Calculated properties

- ScIn$_2$ (Cmmm, #65): r2SCAN magnetization M 0.00 μ_B/atom
- CsCu(SO$_4$)$_2$ (C2/m, #12): r2SCAN+U volume per atom 14.8 A^3/atom
- Y$_2$GaCrO$_6$ (P2$_1$/c, #14), Vac$_\text{Ga}^{0}$: r2SCAN vacancy-induced Δμ$_{tot}$ -3 μB
- MgZn2-type W$_2$Ni$_3$Si, (11$\bar{2}$0) surface: r2SCAN (remark: on (11−20), next to Ni and W) r2SCAN dissociative adsorption energy of H$_2$S (adjacent fragments) -2.91 eV